With LDA, we obtain for NaLiNb2O6 (R3) a computed band gap of 3.12 eV.

Calculations on a (100)-oriented surface of tetragonal ThPt2Si2 (#129) (6.4 Å thick) with r2SCAN+SOC yield a computed band gap of 0.00 eV.